1. Os₉W₃Zr₄ (Pm3̄m): r2SCAN meta-GGA mass density 16.88 g/cm^3, E_compound − E_competing phases 383 meV/atom, crystal binding energy relative to isolated atoms 7.43 eV atom⁻¹, DOS at E_F 0.96 per eV per atom
2. In₃C₂ (Pmma): r2SCAN meta-GGA cell volume per atom 20.6 Å3/atom
3. Al₃Ti₅Ba (P4/mmm): r2SCAN meta-GGA (remark: the magnetic order is undecided) site magnetic moment (max.) 0.58 Bohr magnetons, saturation magnetization 0.00 T, Fermi-level spin polarization magnitude 0.00 %
4. PaAs (Fm3̄m): r2SCAN+rVV10 cell volume per atom 23.9 Å3/atom